A Ga atom (bonded to 4 O; 3.10 Å from the defect) at interstitial H (charge -1; as a hydroxyl; nearest metals Ga at 2.4 Å, Zn at 2.5 Å, Ga at 3.1 Å, Ga at 3.6 Å and Zn at 3.6 Å) in low-density a-InGaZnO₄ (ρ = 5.24 g/cm³) was studied in LAK on r2SCAN geometries (remark: such values missed their lab check; a learned potential made the glass; it may ionize in a larger cell; metals trap two of the electrons, and in HSE06 such forms are almost never as stable as charge +1; includes a lasting rearrangement of the glass), where its gallium-71 quadrupolar coupling C_Q equals -14.7 MHz.
Within PBE0-D3(BJ), gaseous Ti(MeCp)I3 is found to have a shortest Ti-C distance, centre to ligand of 2.324 angstrom, a longest Ti–C coordination distance at the Ti center of 2.352 angstrom, a r(Ti-I) between the central atom and the ligand of 2.589 angstrom, a q(Ti) of the central atom, IAO of 0.97 e and a Bader charge of the central Ti atom of 1.74 e.
Within DFT-PBEsol, the band of the rock of CH3 bonded to N (the 2nd highest in wavenumber of 4 such; 2 modes per cell) at the reacting site before the step O-H* + O-SiMe2(NMe2)* → (O)2SiMe2* + HNMe2 (earlier: SiMe2(NMe2)2 binds at O-H and loses NMe2 as HNMe2) on SiO₂ (amorphous, surface OH: 4.1 nm⁻²) (computational cell 1.5 nm² in area) (remark: not checked against measurements; one small patch, and a learned potential made the glass; rough, from few k-points) is found to have an IR intensity per cell summed over both in-plane directions of 110 km/mol.
Within rev-vdW-DF2, atomic F on the Al/Rh-terminated RhAl(110) surface (1.3 F atoms/nm², most stable site) (remark: has an imaginary mode, so a lower structure may lie near) is found to have a height of the fluorine atom over the uppermost atoms of the pristine surface of 1.97 angstrom, a minimum F–Al interatomic distance of 1.71 angstrom and a net charge on fluorine (Bader partitioning) of -0.85 e.
Within HSE06-D3(BJ)//r2SCAN+rVV10, the etch step (*N)2(*NH)SiF + H2O(g) → (*N)2SiF(OH)···*NH2 (H2O adding across the Si-N back bond (to *NH); biaxially strained by -2%) on β-Si3N4(0001) with 6.0 NH2 and 6.0 NH per nm² (1.44 nm² cell) (remark: r2SCAN+rVV10 missed its lab check on barriers) is found to have an activation energy from the adsorbed state of 1.85 eV, a ΔE‡ measured from the separated reactants of 1.43 eV and a reverse activation barrier of 0.71 eV.
Within RPBE//rev-vdW-DF2, the reaction AlCpI* → AlI* + (Cp)* on Al-terminated Al3Ti(110) (remark: this method puts whole depositions too far uphill) is found to have a ΔE of reaction with adsorbates at infinite separation of 0.23 eV.
the gas-phase reaction MoO2Br2 + Si(OH)(CH3)(OSiH3)2 → MoO(OSi(CH3)(OSiH3)2)(OH)Br2 (second reactant: a molecular model of a silanol beside a methyl; surface modeled: a low-k organosilicate) was studied in PW6B95-D3(BJ)//ωB97X-D3(BJ) (remark: not checked against measurements), where its ΔH‡ (298 K, singlet path, vs. separated reactants) equals 49.7 kJ mol⁻¹.
A C atom (in C2H6Si; bonded to 3 H and Si; one of 2 alike) of the adsorbed product of the step SiMe3* → SiMe2* + Me* (earlier: SiMe3(NMe2) dissociates at its bond to NMe2) on Cu(111) (clean surface) (coverage 1.14 × 10¹⁴ cm⁻²) was studied in RPBE ΔSCF on r2SCAN+rVV10 geometries (remark: its lab check passed, but had no case like this; the product may have lower forms), where its C 1s core-electron binding energy (CEBE) from E_F on a scale anchored to one measured line equals 283.95 eV.
Within DD-r2SCAN, interstitial Ti in diamond cubic Si in Fd-3m (in its lowest form at each charge) is found to have a relaxation volume (charge state +1, electron reservoir at the VBM) of 9.0 Å³, a relaxation volume in charge state +1 with the Fermi level at the conduction band minimum of 6.3 Å³, a rate of change of the formation energy with equibiaxial tensile strain in (001), charge +1, Fermi level at the top of the valence band of -70 meV/% and a dE_f/dε (uniaxial stress ∥ [110], tensile ε > 0, q = +1, E_F = E_VBM) of -33 meV/%.
scission of surface-bound CH₃N(C)CH₂CN(CH)CH₃ into surface-bound CH₃N(C)CH₂CNCH₃ and CH on Ni(111) was studied in rev-vdW-DF2 (remark: this method missed its lab check), where its forward activation barrier from the adsorbed reactant equals 0.45 eV.
Within r2SCAN+rVV10, a surface O atom (bonded to 2 Hf, and to Hf of the adsorbate; level with the adsorbate-free surface's top heavy atom) beside intact adsorbed HfCl4 on pristine monoclinic HfO₂(1̄11) (coverage 0.76 × 10¹⁴ cm⁻²) (remark: partly dissociated, with a bond stretched by over 18%) is found to have a min. O-Hf bond distance of 2.15 angstrom, a d_max(O–Hf) of 2.21 angstrom and a length of the O-Hf bond to the adsorbed species of 1.99 angstrom.
the aqueous half-reaction [IrCl5(H2O)]⁻ + e⁻ ⇌ [IrCl5(H2O)]²⁻ was studied in ωB97M-V/SMD//B3LYP-D4 with 12 explicit outer waters (remark: the method's mean absolute error on like measurements is 0.19 V), where its standard electrode potential vs SHE equals 1.40 V.
Hf_Ga-H complex near the a-Al₂O₃/a-InGaZnO₄ interface (3.8 Å deep in a-InGaZnO₄, measured from interface 1) was studied in hybrid DFT (HSE06) (remark: one site in one model; includes a wider rearrangement of the stack; not checked against measurements), where its passivation energy with respect to molecular H₂ for E_F at midgap of amorphous InGaZnO₄ (exothermic < 0) equals -2.01 eV.
A free-standing [100] NW (diameter 1.56 nm) of Au in Fm3̄m (45 atoms per unit cell) was studied in DFT (r2SCAN), where its proportion of bulk bonds up to 3.5 Å long missing from the unrelaxed as-cut structure equals 19 % and its fraction of undercoordinated atoms in the ideal bulk-cut structure equals 53 %.
Within rev-vdW-DF2, the reaction cyclo[CH(O)CHCH2CH2CHCH]* + O* → cyclo[CH(O)CHCH2CHCHCH]* + OH* on Rh(211) is found to have a C–H distance in the transition state, breaking bond of 1.41 angstrom, a length of the forming H-O bond in the transition state of 1.20 angstrom, an imaginary frequency of the transition state (magnitude, rigid slab) of 1510 1/cm, a q_ads(TS), net Bader charge of -1.12 e and a ZPE(TS) − ZPE(reactant state) of -0.16 eV.
Within HISS + transition-state theory with a kT/h prefactor, O vacancy in the vicinity of the a-In₃GaZn₂O₈/a-Al₂O₃ interface (2.2 Å into the amorphous Al2O3 from interface 1, total charge +1, reaction: H in the O vacancy → the vacancy + H on a nearby anion) (remark: one path at one site in one model; an end point may not be fully relaxed; more than one step, with one saddle converged; the products have a lower arrangement; not checked against measurements) is found to have a common logarithm of the zero-point-corrected back-reaction rate in s⁻¹ at 125 °C of -19.8 and a common logarithm of the zero-point-corrected back-reaction rate in s⁻¹ at 400 °C of -6.2.
Al(C₂H₅)₂Br* → Al(C₂H₅)₂* + Br* on Al/Sc-terminated Al₃Sc(111) was studied in optB88-vdW//rev-vdW-DF2 (remark: the same calculation in rev-vdW-DF2 missed its lab check; an earlier saddle may be higher; no saddle was found on the path; the top lies below the separated reactants or products), where its energy barrier of the proposed pathway from the adsorbed reactant equals -0.01 eV and its barrier along the proposed path, relative to the gas-phase reactant equals -1.81 eV.
A Ga atom (with a share of the trapped electrons; neighbours O at 1.87, 1.88 and 1.95 Å; nearest metal Zn at 2.72 Å; 1.56 Å from the defect) at an O vacancy (charge 0; the missing O was bonded to 1 Ga and 2 Zn; nearest metals Ga at 1.6 Å, Zn at 1.7 Å, Zn at 1.8 Å, In at 3.0 Å and Ga at 3.4 Å) in amorphous In-Ga-Zn oxide (In:Ga:Zn = 5:1:3) was studied in HSE06 ΔSCF on r2SCAN geometries (remark: not checked against measurements; a learned potential made the glass), where its Ga 2p chemical shift in binding energy, referenced to the average of all Ga sites in the defect-free film equals 0.00 eV.
Within r2SCAN+rVV10, RuO4 adsorbed on a full inhibitor layer of methanesulfonic acid (bound by MeSO3H → CH3SO3* + ½ H2; 5.7 per nm²), less one molecule per cell, on bare Ru(0001) slab (1.57 nm² of surface per supercell) (remark: not checked against measurements) is found to have an E_ads of the molecule (negative = bound) of -3.23 eV.
Within HSE06 on r2SCAN+rVV10 geometries, the MoSSe/WSe₂ van der Waals bilayer (AbA BcB, upper layer ordered S-Mo-Se from the interface) (atomic planes listed from the bottom, A/B/C for anions, layers strained to share one in-plane unit cell) (remark: not checked against measurements) is found to have a computed electronic band gap of 0.99 eV.
Within DFT (r2SCAN), Mg on Zr's site in monoclinic ZrO2 in P21/c (charge -2) is found to have a d(Mg–O) for the 4th nearest O atom of 2.20 angstrom, a spring constant along the line from magnesium to the 4th closest oxygen atom of -0.4 eV/Å², a d(Mg–O) for the 5th nearest O atom of 2.25 angstrom, a spring constant along the line from magnesium to the 5th closest oxygen atom of -1.0 eV/Å², a d(Mg–O) for the 6th nearest O atom of 2.26 angstrom and a spring constant along the line from magnesium to the 6th closest oxygen atom of -0.8 eV/Å².
Within ωB97X-D3(BJ), the transition state of the gas-phase oxygen transfer MoOF4 + CO → MoF4 + CO2 (on the S = 1 surface) is found to have an imaginary frequency magnitude of 240 1/cm, a molybdenum–carbon interatomic distance for the additional bond joining the reactants of 2.37 angstrom, a Mayer bond order for the additional inter-reactant Mo-C bond of 0.30, a total Hirshfeld charge of the reactant 1 fragment of -0.24 e and a net spin population on the first reactant fragment of 1.73.
A surface O atom (bonded to H and 5 Mg; donating an H bond to Br; 0.1 Å above the adsorbate-free surface's top heavy atom) beside reacted HBr (split into Br (on Mg) and H (on O)) on bare (100) face of MgO (coverage 0.71 × 10¹⁴ cm⁻²) was studied in r2SCAN on r2SCAN+rVV10 geometries (remark: other products may be lower), where its Bader atomic charge q(O) in the electronic ground state equals -1.58 e and its q_Bader(O) with the core hole (hole charge included) equals -0.96 e.
gaseous SiOBr2⁻ (doublet, anion of: dibromooxosilicon) was studied in ωB97X-D3(BJ), where its zero-point energy equals 0.148 eV.
An In atom (with a share of the trapped electrons; neighbours O at 2.20, 2.25, 2.26, 2.27 and 2.38 Å; nearest metal Zn at 2.72 Å; 2.13 Å from the defect) at an O vacancy holding one H (charge -1; as H on metal; the missing O was bonded to 1 In and 3 Zn; nearest metals Zn at 1.5 Å, Zn at 2.0 Å, Zn at 2.1 Å, In at 2.1 Å and In at 3.5 Å) in a-InZnO (In:Zn = 1:3) was studied in HSE06 ΔSCF on r2SCAN geometries (remark: not checked against measurements; a learned potential made the glass; it may ionize in a larger cell; metals trap two of the electrons, and in HSE06 such forms are almost never as stable as charge +1; without the cell's charged background, about 0.2 eV higher per unit of positive charge), where its In 3d chemical shift in binding energy, referenced to the average of all In sites in the defect-free film equals -0.43 eV.
The removal of one surface atom as NH3(g) on AlN(10-10), with one NH2 on each top Al and one H on each top N, after adsorbing 4.3 HCl per nm² (periodic surface cell, 0.93 nm² in area) was studied in RPBE//r2SCAN+rVV10 (remark: not checked against measurements; an upper bound), where its minimum removal energy over the sites sampled, any ligands coming from the surface equals 0.13 eV.
Within ωB97M-V/SMD//B3LYP-D4, the fourth transition state in the aqueous cleavage of the Si-N bond of Si(NH2)3-NHCH3 (a cluster model of SiCN) by H3PO4 (3 further explicit waters, etchant at 1 mol/L, associative path; at this point: Si-N breaks) is found to have a Wiberg bond index (WBI) for the Si-N bond to the departing group of 0.08, an IAO-derived charge of the silicon center of 1.76 e and an IAO atomic charge on the departing N atom of -0.68 e.
Within r2SCAN+rVV10, a freestanding anatase-phase (I41/amd) TiO₂ nanosheet with (100) faces and 8 cation layers (bare slab, in-plane cell relaxed, areas from the unrelaxed cell) (remark: the same calculation in HSE06 missed its lab check; the k-mesh can miss a band edge) is found to have an average bulk-referenced IP of the two surfaces of 7.37 eV.
The ligand transfer F* + SiCl(CH3)3 → Cl* + SiF(CH3)3, which hands Cl to a top Zr atom (originally bonded to 6 F) on β-ZrF₄(100) surface (periodic surface cell, 1.54 nm² in area) was studied in r2SCAN+rVV10 (remark: not checked against measurements), where its pre-reaction adsorption energy, negative for a bound state equals -1.05 eV, its net reaction energy including product desorption, relative to the separated reactants equals -0.14 eV, its energy of the adsorbed product state with respect to the separated reactants equals -1.02 eV and its desorption energy (E_des) of the gas-phase product equals 0.88 eV.
An O atom (bonded to 1 In, 2 Ga and 1 Zn; 2.82 Å from the defect) at an O vacancy (charge 0; the missing O was bonded to 2 In, 1 Ga and 1 Zn; nearest metals Zn at 1.7 Å, Ga at 1.7 Å, In at 2.6 Å, In at 3.0 Å and In at 3.7 Å) in amorphous In-Ga-Zn oxide (In:Ga:Zn = 3:2:1) was studied in HSE06 on r2SCAN geometries (remark: such values missed their lab check; a learned potential made the glass), where its oxygen-17 quadrupolar coupling C_Q equals 1.95 MHz.
The reaction NH2* → NH* + H* (decomposition of an adsorbed fragment; the group's H moves to a surface Si atom that is two bonds from its site) at two neighbouring atoms of a step's edge (Si-NH2 and bare Si) on otherwise H-covered 4H-SiC(000-1) with bilayer steps (2.62 nm² cell) was studied in transition-state theory on HSE06-D3(BJ)//r2SCAN+rVV10 (remark: r2SCAN+rVV10 missed its lab check on barriers), where its log₁₀ of the first-order rate constant for barrier crossing at 1100 °C, in s⁻¹ equals 6.6, its log₁₀ of the first-order rate constant for barrier crossing at 1350 °C, in s⁻¹ equals 7.5 and its log₁₀ of the first-order rate constant for barrier crossing at 1600 °C, in s⁻¹ equals 8.3.
the gas-phase dissociation GaMe2Cl⁺ → GaMe2 + Cl⁺ was studied in ωB97M-V//ωB97X-D3(BJ) (remark: not checked against measurements), where its ΔE of dissociation at 0 K equals 8.30 eV.